Calculated properties

Ca₂Cu₅O₇ (No. 10); r2SCAN+U+rVV10; V/N 12 Å3/atom
CoAuO2 (P63/mmc); r2SCAN; bulk modulus B0 214 GPa
FeNi₂ (No. 71), (051) facet; r2SCAN; WF 4.6 eV
CuVF₃ (No. 143); r2SCAN+U; maximum local magnetic moment 2.18 Bohr magnetons; magnetisation μ0M 0.33 T; abs((N_↑ − N_↓)/(N_↑ + N_↓)) at EF 47 %; energetic preference for ferromagnetism over the lowest-lying alternative ordering -9 meV per magnetic atom
Mg₂P₂O₇ (magnesium diphosphate) (No. 138); r2SCAN+rVV10; crystal density 1.78 g/cm^3; energy above the lowest-energy combination of other phases 159 meV per atom; cohesive energy per atom 5.45 eV/atom [expt.: Mg2P2O7 (monoclinic, P21/c): density = 3.058 g/cm³]
Y₄B (No. 11); r2SCAN (remark: the magnetic order is undecided); maximum local magnetic moment 0.42 Bohr magnetons; magnetisation μ0M 0.12 T; abs((N_↑ − N_↓)/(N_↑ + N_↓)) at EF 13 %; energetic preference for ferromagnetism over the lowest-lying alternative ordering 1 meV per magnetic atom
CrF₃ (chromium trifluoride) (No. 62); r2SCAN+U; V/N 13 Å3/atom
Sr₃SnO₄ (No. 186); r2SCAN; ΔEf -2.5 eV/atom
PtIn4 (R-3m); r2SCAN; crystal density 8.88 g/cm^3; cohesive energy per atom 3.39 eV/atom; total density of states (TDOS) at EF 0.31 per eV per atom
ReN (rhenium mononitride) (No. 194); r2SCAN; crystal density 15.74 g/cm^3; energy above the lowest-energy combination of other phases 59 meV per atom; cohesive energy per atom 6.18 eV/atom; total density of states (TDOS) at EF 0.28 per eV per atom
RbN (No. 189); r2SCAN; maximum local magnetic moment 0.34 Bohr magnetons; magnetisation μ0M 0.08 T; energetic preference for ferromagnetism over the lowest-lying alternative ordering -9 meV per magnetic atom
SbO₂ (antimony(III,V) oxide) (No. 187), (0001) facet; r2SCAN; surface energy γ 0.2 J m⁻²